First-principles data

vdW-DF2 gives MeCHO adsorbed on Ru(0001), with a full layer of H in fcc hollows (non-dissociative adsorption, θ = 0.99 nm⁻²) (remark: not checked against measurements; at best metastable, as a reacted form is lower in r2SCAN+rVV10) an adsorption energy, negative when adsorption is favourable of -0.25 eV.